Crystal; Space group; Method; Remark; Hg2SeTe–Hg2STe mixing energy (P3m1 endmembers as reference) [meV atom⁻¹]
monoclinic ordered HgSe0.25S0.25Te0.5; No. 6; revPBE; doubtful: it includes the strain energy of another functional's geometry; -0.277